Simulation summary

[DFT-r2SCAN] CoNiSi4 (P4/mmm): lowest optical phonon at the zone centre (negative if imaginary) = 192.4 cm⁻¹
[DFT-PBEsol] InS, nanosheet, +1.5% uniaxial strain along a shortest lattice vector: lowest optical phonon at the zone centre (negative if imaginary) = 43.77 cm⁻¹
[DFT (LDA)] CdCaF4 (P4/mmm) (remark: doubtful): lowest optical phonon at the zone centre (negative if imaginary) = 148.7 cm⁻¹
[PET-OMat-S (machine-learned potential)] V3C2F (P-4m2): lowest optical phonon at the zone centre (negative if imaginary) = 108.1 cm⁻¹
[r2SCAN+D4] InB3Sb4 (P-43m): lowest optical phonon at the zone centre (negative if imaginary) = 75.07 cm⁻¹
[DFT (LDA)] TiSi (Cmmm), +1.5% biaxial strain in the (001) plane: lowest optical phonon at the zone centre (negative if imaginary) = 147.4 cm⁻¹
[PET-MAD-S 1.6 (machine-learned potential)] HfTiN2 (Pmmn), -3% biaxial strain in the (001) plane: lowest optical phonon at the zone centre (negative if imaginary) = 115.0 cm⁻¹
[PET-MAD-S 1.6 (machine-learned potential)] B2 MgTl (Pm-3m), +1.5% biaxial strain in the (001) plane, other dimensions held: lowest optical phonon at the zone centre (negative if imaginary) = 136.2 cm⁻¹
[DFT (LDA)] WC-type TaAs: lowest optical phonon at the zone centre (negative if imaginary) = 252.4 cm⁻¹
[DFT-PBEsol] wurtzite AlAs (P63mc), -3% biaxial strain in the (0001) plane: lowest optical phonon at the zone centre (negative if imaginary) = 63.27 cm⁻¹, mean electronic relative permittivity = 9.453, long-wavelength refractive index (mean over directions) = 3.075; vs experiment: unstrained AlAs (zinc-blende, F-43m): electronic permittivity = 8.2; unstrained AlAs (zincblende, F-43m): refractive index = 3.1 (300 K)
[PET-MAD-S 1.6 (machine-learned potential)] ordered In0.5Ga0.5As (R3m), on the lattice of InGaP2: lowest optical phonon at the zone centre (negative if imaginary) = 39.80 cm⁻¹
[rVV10] WMoSTe3 (P3m1), +1.2% shear strain between [11-20] and [0001]: lowest optical phonon at the zone centre (negative if imaginary) = 21.78 cm⁻¹
[PBE+D3(BJ)] tetragonal BiOCl (P4/nmm), +2% uniaxial strain along [001], other dimensions held: lowest optical phonon at the zone centre (negative if imaginary) = 68.07 cm⁻¹, mean electronic relative permittivity = 6.026, long-wavelength refractive index (mean over directions) = 2.455, birefringence (extraordinary less ordinary index) = -0.314; vs experiment: unstrained BiOCl (bismoclite, P4/nmm): size of the birefringence = 0.03 (at 589 nm); unstrained BiOCl (tetragonal, E0_1 type, P4/nmm): refractive index = 2.15 (at 589 nm)
[DFT-PBE] BaC2 (I4/mmm), on the lattice of SrC2: lowest optical phonon at the zone centre (negative if imaginary) = 136.5 cm⁻¹
[DFT-PBEsol] CaMg2Bi2 (P-3m1), +1.5% uniaxial strain along [0001]: lowest optical phonon at the zone centre (negative if imaginary) = 56.51 cm⁻¹
[MACE-MPA-0 (machine-learned potential)] ScInO3 (R-3c): lowest optical phonon at the zone centre (negative if imaginary) = -151.6 cm⁻¹